ordered Sn0.4Si0.6 in No. 8 | SevenNet-0 (machine-learned potential) | lowest optical-branch frequency at the BZ center (negative for an imaginary mode) 51.60 cm-1
HfN in P63/mmc, at 10 GPa | DFT-PBE | lowest optical-branch frequency at the BZ center (negative for an imaginary mode) 134.3 cm-1
CoFeNi in No. 156 | MACE-MPA-0 (machine-learned potential) | lowest optical-branch frequency at the BZ center (negative for an imaginary mode) 94.49 cm-1
Sn2SSe in R-3m, -1% biaxial strain in the (10-10) plane | DFT-PBE | lowest optical-branch frequency at the BZ center (negative for an imaginary mode) -47.04 cm-1
LuO3Y in No. 156, biaxially strained by +1.2% in the (0001) plane | DFT-PBE | lowest optical-branch frequency at the BZ center (negative for an imaginary mode) 116.0 cm-1 | average high-frequency dielectric constant 4.373 | mean long-wavelength refractive index 2.091 | signed birefringence (nε − nω) -0.031
HfO9Sr3Ti2 in No. 123 | DFT-PBE | lowest optical-branch frequency at the BZ center (negative for an imaginary mode) -216.2 cm-1
GaS in R3m | PET-MAD-S 1.6+D3(BJ) (machine-learned potential) | lowest optical-branch frequency at the BZ center (negative for an imaginary mode) 73.94 cm-1
K2PtF6 in P-3m1 | DFT-PBE (remark: doubtful) | lowest optical-branch frequency at the BZ center (negative for an imaginary mode) 13.61 cm-1
calcium hafnate in No. 221, lattice fixed to that of SrHfO3 | DFT-r2SCAN | lowest optical-branch frequency at the BZ center (negative for an imaginary mode) -159.7 cm-1
BaPbZr2O6 in Fm-3m | MACE-MPA-0+D3(BJ) (machine-learned potential) | lowest optical-branch frequency at the BZ center (negative for an imaginary mode) -142.1 cm-1
tungsten diselenide in No. 194, lattice fixed to that of WS2 | rev-vdW-DF2 | lowest optical-branch frequency at the BZ center (negative for an imaginary mode) 39.96 cm-1
C15 Zn2Zr in No. 227 | DFT-PBE | lowest optical-branch frequency at the BZ center (negative for an imaginary mode) 95.72 cm-1
Hf4CdAlC2 in P-6m2 | MACE-MPA-0 (machine-learned potential) | lowest optical-branch frequency at the BZ center (negative for an imaginary mode) 43.70 cm-1
ordered Si0.5Ge0.5 in No. 166 | DFT-PBE | lowest optical-branch frequency at the BZ center (negative for an imaginary mode) 84.23 cm-1
fluorite-type lanthanum dihydride, uniaxial strain ε = +1.5% along [001] | DFT-PBEsol | lowest optical-branch frequency at the BZ center (negative for an imaginary mode) 833.1 cm-1
wurtzite lithium chloride | PET-OMat-S (machine-learned potential) | lowest optical-branch frequency at the BZ center (negative for an imaginary mode) 75.45 cm-1